* L21 GaTiCo2: r2SCAN bulk modulus B_0 176 GPa
* Mg2Hf2Rh3 (R-3m): r2SCAN bulk modulus B_0 115 GPa
* LaY3Mn4Si4 (P4mm): r2SCAN bulk modulus B_0 79 GPa
* Al6GaAg5 (C2/m): r2SCAN bulk modulus B_0 96 GPa
* PtSbSe4 (C2/m): r²SCAN+rVV10 bulk modulus B_0 40 GPa
* Al6Cu4Sr (P-6m2): r2SCAN bulk modulus B_0 96 GPa
* Ru5CoV4 (P4/mmm): r2SCAN bulk modulus B_0 246 GPa
* SnGeS2 (Pmn21): r²SCAN+rVV10 bulk modulus B_0 32 GPa
* Sc3IrAg2 (Cmmm): r2SCAN bulk modulus B_0 108 GPa
* C4H10O (P1): r²SCAN+rVV10 bulk modulus B_0 12 GPa
* RuNa3O4 (C2/m): r2SCAN bulk modulus B_0 75 GPa
* Ga3Rh2RuZr3 (P-62m): r2SCAN bulk modulus B_0 165 GPa